SCAN predicts that TaMoC2 (P-6) has an energy of formation of 0.01 eV per atom.
DFT (PBEsol) predicts that In7AlP8 (R3m) has an energy of formation of -0.24 eV per atom.
hybrid DFT (HSE06) predicts that cubic Hf3TaN (Pm-3m) has an energy of formation of -0.72 eV per atom.
DFT (LDA) predicts that chalcopyrite cadmium tin arsenide has an energy of formation of -0.09 eV per atom. In the lab, it shows a formation enthalpy of -60.7 kJ/mol.
hybrid DFT (HSE06) predicts that monoclinic InNbS4 (P2/c) has an energy of formation of -0.71 eV per atom.
hybrid DFT (HSE06) predicts that orthorhombic La2ScGa2 (Immm) has an energy of formation of -0.53 eV per atom.
DFT (PBEsol) gives tetragonal Y3RuNi2 (P4/mmm) an energy of formation of -0.35 eV per atom.
PET-MAD-S 1.6 (machine-learned potential) predicts that monoclinic K2CdSnS3Se (Cm) has an energy of formation of -1.00 eV per atom.
hybrid DFT (HSE06) gives orthorhombic Hf3NbCN3 (Immm) (remark: doubtful: it includes the strain energy of another functional's geometry) an energy of formation of -1.48 eV per atom.
WC gives hexagonal ordered Ba0.5Sr0.5Cu2 (P6/mmm) (remark: doubtful: it includes the strain energy of another functional's geometry) an energy of formation of 0.00 eV per atom.
hybrid DFT (HSE06) predicts that trigonal Ga2AlPN2 (P3m1) (remark: doubtful: it includes the strain energy of another functional's geometry) has an energy of formation of -0.44 eV per atom.
MACE-MPA-0 (machine-learned potential) predicts that rhombohedral ordered Hg0.5Zn0.5O (R3m) has an energy of formation of -0.89 eV per atom.